DFT results

Task: estimate the rev-vdW-DF2//r2SCAN+rVV10 result for AlMe3 adsorbed on AlN(10-10), with one F on each top Al and one H on each top N (coverage 1.08 per nm², intact) (remark: not checked against measurements).
Answer: energy of adsorption from one-half of an isolated hexamethyldialuminum molecule -0.31 eV

Q: What does ωB97M-V//r2SCAN+rVV10 give for dimethylaluminum chloride on Si(100)(2×1) with one Cl on every dimer atom (coverage 0.85 per nm², intact) (remark: not checked against measurements; at best metastable, as a reacted form is lower in r2SCAN+rVV10)?
A: The adsorption energy relative to half a free dimethylaluminum chloride molecule, [AlMe2Cl]2 is 0.25 eV.

Task: estimate the BEEF-vdW on rescaled rev-vdW-DF2 geometries result for atomic S on the Cu(111) surface (2.0 S atoms/nm², most stable site) (remark: the same calculation in rev-vdW-DF2 missed its lab check on pure metals).
Answer: binding energy of S on the surface with respect to gaseous H2S − H2 (negative when exothermic) -1.07 eV

Q: What does vdW-DF2 give for BH3 on clean NiSi(010) (Pnma setting, b the shortest axis) (coverage 0.89 per nm², intact) (remark: not checked against measurements; the thin slab distorts; the surface is metastable, as it has a lower form)?
A: The adsorption energy per half B2H6 molecule consumed, free B2H6 as reference is -0.09 eV.

Task: estimate the rev-vdW-DF2//r2SCAN+rVV10 result for AlCl3 adsorbed on a freestanding MoS2 monolayer with one S vacancy per 16 top-layer S sites (coverage 0.72 per nm², intact) (remark: not checked against measurements).
Answer: adsorption energy per half Al2Cl6 molecule consumed, free Al2Cl6 as reference -0.16 eV

Task: estimate the RPBE on rescaled rev-vdW-DF2 geometries result for an adatom of fluorine on the CoAl(110) surface terminated by a mixed aluminum–cobalt layer (1.5 F atoms/nm², most stable site) (remark: the same calculation in rev-vdW-DF2 missed its lab check on pure metals).
Answer: adsorption energy (F taken from gaseous HF minus ½ H2, negative if exothermic) -0.64 eV

Q: What does r2SCAN+rVV10 give for the reaction InCH3(g) → InCH3* (adsorption of a growth species) on clean GaN (10-10) (1.32 nm² cell) (remark: not checked against measurements)?
A: The Ead (< 0 for a bound adsorbate) is -2.30 eV.

Q: What does r2SCAN+rVV10 give for AlCl3 adsorbed on amorphous SiO2 (OSiMe3: 2.1 nm⁻², OH: 2.1 nm⁻²) (coverage 0.69 per nm², intact) (remark: not checked against measurements; distant slab atoms move, so it may depend on the cell's size; one small patch, and a learned potential made the glass; the surface is metastable, as it has a lower form)?
A: The adsorption energy per half Al2Cl6 molecule consumed, free Al2Cl6 as reference is -1.04 eV.

Q: What does vdW-DF2 give for AlCl3 on (1×1)-H/Ru(0001), H at fcc sites (coverage 0.99 per nm², intact) (remark: not checked against measurements)?
A: The adsorption energy per half Al2Cl6 molecule consumed, free Al2Cl6 as reference is 0.07 eV.

Task: estimate the r2SCAN+rVV10 result for the reaction As2(g) → As2* (adsorption of a growth species) on clean (111)B surface of GaAs with 2×2 reconstruction (1.66 nm² cell) (remark: not checked against measurements; a bond of the slab itself opens).
Answer: Ead (< 0 for a bound adsorbate) -1.12 eV

Q: What does optB86b-vdW on rev-vdW-DF2 geometries give for one helium atom on suspended defect-free monolayer 1H-TaS2 (remark: r2SCAN+rVV10 missed its lab check on the few such cases measured)?
A: The physisorption energy (negative if bound) is -0.033 eV and the E(in-pore minimum) − E(sheet) − E(free gas) is 2.41 eV.

Q: What does ωB97M-V//r2SCAN+rVV10 give for AlMe3 adsorbed on Ge(100)-(2×1), with one OH and one H on each dimer, and every OH on the same side of the row (coverage 0.78 per nm², intact) (remark: not checked against measurements; at best metastable, as a reacted form is lower in r2SCAN+rVV10)?
A: The energy of adsorption from one-half of an isolated hexamethyldialuminum molecule is -1.07 eV.

Q: What does HSE06-D3//r2SCAN+rVV10 give for AlMe2Cl adsorbed on hydroxylated wurtzite ZnO(10-10), with 3.0 terminal OH, 3.0 bridging OH and 3.0 H2O per nm² (coverage 0.75 per nm², intact) (remark: not checked against measurements; a bond of the surface opens)?
A: The adsorption energy relative to half a free dimethylaluminum chloride molecule, [AlMe2Cl]2 is -1.37 eV.

Task: estimate the RPBE-D3//r2SCAN+rVV10 result for AlMe3 adsorbed on Si0.5Ge0.5(100), with OH on each dimer's Si and H on its Ge, on alternate sides of the row (coverage 0.82 per nm², intact) (remark: not checked against measurements; one random arrangement of the alloy; at best metastable, as a reacted form is lower in r2SCAN+rVV10).
Answer: energy of adsorption from one-half of an isolated hexamethyldialuminum molecule -0.76 eV

Task: estimate the HSE06-D3(BJ)//r2SCAN+rVV10 result for the reaction GaCl(g) → GaCl* (adsorption of a growth species) on clean GaP(001)-2×4 with mixed dimers (2.36 nm² cell) (remark: not checked against measurements; a bond of the slab itself opens).
Answer: adsorption energy (negative if bound) -1.41 eV

Task: estimate the RPBE-D3(0) on r2SCAN+rVV10 geometries result for CH4/porous graphene (one molecule, free-standing sheet, one C6 ring removed, 6 rim atoms with one H each) (remark: r2SCAN+rVV10 missed its lab check on the few such cases measured).
Answer: physisorption energy (negative if bound) -0.186 eV